Simulation summary

We ran rev-vdW-DF2//r²SCAN+rVV10 on the reaction Co(CO)3(NO) → Co(CO)2(NO)* + CO on amorphous SiO2 with 4.1 OH per nm² (1.45 nm² cell) (remark: r2SCAN+rVV10 missed its lab check on barriers; one patch of a glass that a learned potential made; the slab has a lower form) and found that its activation barrier relative to the adsorbed state is 1.50 eV and its TS energy relative to separated reactants is 0.92 eV. We ran transition-state theory on optB88-vdW//r²SCAN+rVV10 on MoCl5 adsorbed on a full inhibitor layer of butylsilane (bound by SiH3(nBu) → SiC4H11* + ½ H2; 4.7 per nm²), less one molecule per cell, on bare W(110) slab (surface cell area 1.48 nm², p = 10 Pa) (remark: not checked against measurements; the adsorbed precursor is ionized, so this holds only at about one per cell; the reference layer relaxed to a lower form; with estimated vibrations) and found that its log₁₀ of the equilibrium fractional surface coverage of the undissociated molecule at 400 °C, reactions excluded is 0.0. We ran transition-state theory on r²SCAN+rVV10 on the reaction MoOF3* + H2 → MoHF3(OH)* on amorphous Al2O3 with 7.2 OH per nm², carrying the product of O-H* + MoOF4 → O-MoOF3* + HF (1.11 nm² cell, gas at 10 Pa) (remark: not checked against measurements; a lower path may exist; one patch of a glass that a learned potential made; the product can fall back, so it assumes a further step that takes 1 s; the slab has a lower form; with estimated vibrations) and found that its log10 of the net rate per site in s⁻¹ at 150 °C, ignoring competing reactions is -23.6, its log10 of the net rate per site in s⁻¹ at 250 °C, ignoring competing reactions is -21.3, its log10 of the net rate per site in s⁻¹ at 350 °C, ignoring competing reactions is -19.8 and its log10 of the net rate per site in s⁻¹ at 450 °C, ignoring competing reactions is -18.7. When the reaction [C6H6N]* + MoO2Cl2 → Cl* + [C6H6N]MoO2Cl at a full inhibitor layer of aniline (bound by aniline + NH2* → C6H6N* + NH3; 3.8 per nm²) on aminated m-HfO2(001) with 3.8 bridging NH2/nm² and 3.8 bridging OH/nm² (simulation cell cross-section 1.06 nm²) is calculated with HSE06-D3(BJ)//r²SCAN+rVV10 (remark: not checked against measurements; an unconfirmed saddle; the slab has a lower form), the TS energy relative to separated reactants is 0.50 eV and the activation barrier relative to the adsorbed state is 1.22 eV. When the reaction C4H9S* → C4H9* + S* at a full inhibitor layer of butanethiol (bound by BuSH → C4H9S* + H*; 4.4 per nm²) on NiSi(010) (bare, space group Pnma, shortest axis b) (simulation cell cross-section 1.13 nm²) is calculated with r²SCAN+rVV10 (remark: the slab has a lower form), the dTS(S–C) of the bond cleaved in the reaction is 2.45 Å and the TS imaginary frequency (lower bound) is 220 cm⁻¹. When the reaction HfCl4 → HfCl3* + Cl* at a full inhibitor layer of CF3C2H4SH (bound by CF3C2H4SH → C3H4SF3* + ½ H2; 6.1 per nm²), less one molecule per cell, on bare Cu(111) slab (surface cell area 1.48 nm², p = 10 Pa) is calculated with transition-state theory on r²SCAN+rVV10 (remark: not checked against measurements; the inhibitors move aside, over an unknown barrier; the product can fall back, so it assumes a further step that takes 1 s; the reference layer relaxed to a lower form; the top may be a constrained point on the way into the layer; with estimated vibrations), the log10 of the net rate per site in s⁻¹ at 150 °C, ignoring competing reactions is -23.6, the log10 of the net rate per site in s⁻¹ at 250 °C, ignoring competing reactions is -21.4 and the log10 of the net rate per site in s⁻¹ at 350 °C, ignoring competing reactions is -19.9. When the reaction N-H* + Hf(OtBu)4 → N-Hf(OtBu)3* + tBuOH (Hf(OtBu)4 = tetrakis(tert-butoxo)hafnium) on F/NH-terminated amorphous Si3N4 (4.3 F nm⁻², 4.3 NH nm⁻²) (surface cell area 1.16 nm², p = 10 Pa) is calculated with transition-state theory on rev-vdW-DF2//r²SCAN+rVV10 (remark: this method missed its lab check on sticking probabilities; crowded by its periodic images; its edge-sharing tetrahedra may be unusually reactive; one patch of a glass that a learned potential made; the slab has a lower form), the log10 of the net rate per site in s⁻¹ at 150 °C, ignoring competing reactions is -1.5, the log10 of the net rate per site in s⁻¹ at 250 °C, ignoring competing reactions is -2.3, the log10 of the net rate per site in s⁻¹ at 350 °C, ignoring competing reactions is -2.8 and the log10 of the net rate per site in s⁻¹ at 450 °C, ignoring competing reactions is -3.1. When (cyclopentadienyl)tris(dimethylamido)hafnium adsorbed on Mo(110), with half a layer of O in threefold hollows (2×1) (1.12 nm² cell) is calculated with optB88-vdW//r²SCAN+rVV10 (remark: not checked against measurements; crowded by its periodic images), the E_ads of the molecule (negative = bound) is -1.75 eV. We ran transition-state theory on ωB97M-V//r²SCAN+rVV10 on the reaction O-H* + HfCl4 → O-HfCl3* + HCl at a full inhibitor layer of (dimethylamino)trimethylsilane (bound by SiMe3(NMe2) + H* → SiC3H9* + C2H7N; 2.8 per nm²), less one molecule per cell, on OH-terminated wurtzite ZnO(0001) with a bridging hydroxyl density of 5.6 nm⁻² (surface cell area 1.44 nm², p = 10 Pa) (remark: not checked against measurements; from a constrained structure, not a true saddle; the polar slab has an unscreened field; the products lie above the transition state; with estimated vibrations) and found that its log10 of the net rate per site in s⁻¹ at 150 °C, ignoring competing reactions is -1.5, its log10 of the net rate per site in s⁻¹ at 250 °C, ignoring competing reactions is 1.8 and its log10 of the net rate per site in s⁻¹ at 350 °C, ignoring competing reactions is 3.7. We ran transition-state theory on rev-vdW-DF2//r²SCAN+rVV10 on the reaction Hf(NMe2)4 → Hf(NMe2)3* + NMe2* (Hf(NMe2)4 = tetrakis(dimethylamido)hafnium) at a full inhibitor layer of butanal (bound by butanal → C4H7O* + ½ H2; 5.4 per nm²) on bare Pt(111) (1.67 nm² cell, gas at 10 Pa) (remark: not checked against measurements; from a constrained structure, not a true saddle; the final products' energy is unknown; the reference layer relaxed to a lower form; with estimated vibrations) and found that its log10 of the net rate per site in s⁻¹ at 150 °C, ignoring competing reactions is -51.3, its log10 of the net rate per site in s⁻¹ at 250 °C, ignoring competing reactions is -42.9 and its log10 of the net rate per site in s⁻¹ at 350 °C, ignoring competing reactions is -37.2. When RuO4 adsorbed on a full inhibitor layer of butyltrihydroxysilane (bound by Si(nBu)(OH)3 → SiC4H11O3* + ½ H2; 5.6 per nm²), less one molecule per cell, on bare TiN(100) surface (simulation cell cross-section 1.78 nm²) is calculated with r²SCAN+rVV10 (remark: not checked against measurements; includes a rearrangement of the surface; its electronic state is in doubt; the adsorbed precursor is ionized, so this holds only at about one per cell), the E_ads of the molecule (negative = bound) is -1.60 eV. When the reaction HfCl4 → HfCl3* + Cl* at a full inhibitor layer of butanethiol (bound by BuSH → C4H9S* + H*; 3.6 per nm²) on bare Si-Co-Si-terminated CoSi2(111) surface (surface cell area 1.10 nm², p = 10 Pa) is calculated with transition-state theory on r²SCAN+rVV10 (remark: not checked against measurements; an unconfirmed saddle; the product can fall back, so it assumes a further step that takes 1 s; with estimated vibrations), the log10 of the net rate per site in s⁻¹ at 150 °C, ignoring competing reactions is -15.8, the log10 of the net rate per site in s⁻¹ at 250 °C, ignoring competing reactions is -15.3 and the log10 of the net rate per site in s⁻¹ at 350 °C, ignoring competing reactions is -14.9. When the reaction [C4H9S]* + HfCl4 → Cl* + [C4H9S]HfCl3 at a full inhibitor layer of butanethiol (bound by BuSH + NH2* → C4H9S* + NH3; 3.4 per nm²) on Si(100)-2×1 fully covered by H–Si–Si–NH2 dimers with the same orientation along the row (surface cell area 1.18 nm², p = 10 Pa) is calculated with transition-state theory on ωB97M-V//r²SCAN+rVV10 (remark: not checked against measurements; an unconfirmed saddle; the separated products may be too high; with estimated vibrations), the log10 of the net rate per site in s⁻¹ at 150 °C, ignoring competing reactions is -5.7, the log10 of the net rate per site in s⁻¹ at 250 °C, ignoring competing reactions is -4.6 and the log10 of the net rate per site in s⁻¹ at 350 °C, ignoring competing reactions is -3.9. We ran rev-vdW-DF2//r²SCAN+rVV10 on MoO2Cl2 adsorbed on a full inhibitor layer of aniline (bound by aniline → C6H6N* + ½ H2; 4.3 per nm²), less one molecule per cell, on bare NiAl(110) (0.92 nm² cell) (remark: not checked against measurements) and found that its E_ads of the molecule (negative = bound) is -1.93 eV. We ran optB88-vdW//r²SCAN+rVV10 on the reaction O-H* + Ru(EtCp)2 → O-Ru(EtCp)* + EtCpH (Ru(EtCp)2 = bis(ethylcyclopentadienyl)ruthenium) at a full inhibitor layer of bis(dimethylamino)dimethylsilane (bound by SiMe2(NMe2)2 + H* → SiC4H12N* + C2H7N; 2.0 per nm²), less one molecule per cell, on amorphous MoO3 with 4.1 OH/nm² (model of the native oxide on Mo) (simulation cell cross-section 1.46 nm²) (remark: not checked against measurements; from a constrained structure, not a true saddle; one patch of a glass that a learned potential made) and found that its TS energy relative to separated reactants is 0.50 eV and its increase in TS energy caused by the inhibitor, relative to the uninhibited surface, each at its best site is 0.86 eV. We ran transition-state theory on rev-vdW-DF2//r²SCAN+rVV10 on the reaction Ru(CO)3(dmbd·H)* + H2 → Ru(CO)2(dmbd·H)(H2)* + CO on amorphous WO3 with 4.1 OH per nm² (a model of tungsten's native oxide), carrying the product of O-H* + Ru(dmbd)(CO)3 → O-Ru(CO)3(dmbd·H)* (1.46 nm² cell, gas at 10 Pa) (remark: not checked against measurements; one patch of a glass that a learned potential made; the ligand could probably leave far faster unaided; the saddle may be that of another motion; with estimated vibrations) and found that its log10 of the net rate per site in s⁻¹ at 150 °C, ignoring competing reactions is -9.6, its log10 of the net rate per site in s⁻¹ at 250 °C, ignoring competing reactions is -6.5, its log10 of the net rate per site in s⁻¹ at 350 °C, ignoring competing reactions is -4.5 and its log10 of the net rate per site in s⁻¹ at 450 °C, ignoring competing reactions is -3.0.